DFT results

When RhCaSr2 in Cmcm, no. 63 is calculated with r2SCAN, the degree of elongation of the equilibrium particle shape is 1.42, the ECS flatness is 1.2, the largest {hkl} Wulff area fraction is 28.3 %, the mean specific surface energy of the Wulff polyhedron is 0.44 J/m2, the nanoparticle formation energy (size 5 nm) is -0.078 eV atom⁻¹ and the sphericity of the equilibrium crystal shape is 0.92.
When olivine-type Mg2SiS4 in Pnma is calculated with r2SCAN, the calculated band gap is 3.46 eV.
When ordered Sn0.5Ge0.5O2 in Cmmm, no. 65 (start: r²SCAN) is calculated with G₀W₀@r2SCAN, the smallest vertical quasi-particle gap at the G₀W₀ level with an r²SCAN reference is 3.61 eV and the smallest vertical gap minus band gap by single-shot GW on r2SCAN orbitals is 0.00 eV.
When the (10-12) surface of BaAu4Zn6 in P-6m2 is calculated with r2SCAN, the surface energy per unit area is 0.86 J/m2.
We ran r2SCAN+rVV10 on InBa2O3F in P4/nmm, no. 129 and found that its cell volume per atom is 17.1 Å3/atom.
When BaHf(BO3)2 in R-3c is calculated with PBEsol, the ρ_calc is 5.59 g/cm³ and the formation energy with respect to competing phases is -2 meV atom⁻¹.
When Sr11GeV24O72 in Pm, no. 6 is calculated with r2SCAN, the cell volume per atom is 12.5 Å3/atom.
We ran r2SCAN+U on Sr2CoGe2O7 in P-421m and found that its bulk modulus B_0 is 85 GPa.
We ran r2SCAN+rVV10 on ordered In0.25Al0.75Sb in P-43m, no. 215 and found that its degree of elongation of the equilibrium particle shape is 1, its ECS flatness is 1, its mean specific surface energy of the Wulff polyhedron is 0.72 J/m2, its nanoparticle formation energy (size 5 nm) is -0.047 eV atom⁻¹ and its sphericity of the equilibrium crystal shape is 0.93.
We ran r2SCAN on BeNi3Ti2 in P6_3/mmc, no. 194 and found that its cell volume per atom is 11.8 Å3/atom.
When CuGeON in Pmc2_1, no. 26 is calculated with r2SCANh, the calculated band gap is 2.05 eV.
We ran the study of doping limits (r2SCAN+rVV10, against HSE06's band edges) on Sn2CdMgP4 in I-4, no. 82 and found that its n-type doping limit below the CBM is 0.028 eV and its E_pin(p-type) − E_VBM is 0.51 eV.